1. potassium tantalate–SrZr0.5Ti0.5O3 heterointerface, strained to LaSc0.25In0.75O3 (001): a dielectric-dependent hybrid + spin-orbit coupling hole barrier from the first layer into the second 0.221 eV, calculated first layer's gap 3.526 eV, calculated second layer's gap 4.387 eV
2. Sn in place of Si at the interface of C54-TiSi2(010) on Si(001), 1.35×10¹⁴ per cm²: DFT-r2SCAN (remark: an idealized interface; this method failed its lab check) electron barrier 0.25 eV, hole barrier 0.53 eV
3. amorphous Si0.6Sc0.4O1.8/germanium: dielectric-dependent PBE0 (remark: a learned potential made the glass; this method failed its lab check) calculated insulator gap 7.853 eV
4. CdS0.375Te0.625/Cd0.0625Mg0.9375Se0.375Te0.625 on CdS0.375Te0.625(001): HSE06 + spin-orbit coupling electron barrier from the first layer into the second 1.038 eV, hole barrier from the first layer into the second 0.465 eV, calculated first layer's gap 1.218 eV, calculated second layer's gap 2.721 eV
5. Cd0.625Mg0.375S/Ge on Ge(110): HSE06 + spin-orbit coupling (remark: this method failed a lab check: barrier for electrons) electron barrier from the first layer into the second 0.165 eV
6. Ag on CdS(000-1): DFT-r2SCAN interface energy 0.65 J/m²
7. P-4m2 HgCdTe2(112) [zincblende (110)]/I-42d zinc tin antimonide (110) stack, fit 4: DFT-HSE06 (remark: not checked against measurements) valence offset (film less substrate) -0.48 eV, conduction offset (film less substrate) -0.38 eV
8. Lu3Si5/silicon(001) stack, with Al segregated at the interface: r2SCAN with HSE06 band edges (remark: this method failed its lab check) electron barrier 0.08 eV, hole barrier 1.04 eV
9. Pmmn Cu3Al(100) on P21/m TiS3(001): r2SCAN+rVV10 with HSE06 band edges (remark: this method failed a lab check: a barrier's change between two metals on one substrate) electron barrier 0.21 eV, hole barrier 0.88 eV
10. P-3m1 PtSe2(0001) on Cmcm La3TaO7(110): r2SCAN+rVV10 (remark: this method failed a lab check: work of separation) work of separation 0.47 J/m²
11. film of I-42d copper indium diselenide (101) on I4/mmm Ba2ZrO4(110): r2SCAN+rVV10 work of separation 1.09 J/m², shortest distance across 2.06 Å, interface dipole 1.21 eV
12. vertical tungsten diselenide/gallium selenide heterostructure of monolayers: HSE06 with r2SCAN's spin-orbit shift calculated lower sheet's gap 2.983 eV, calculated upper sheet's gap 1.720 eV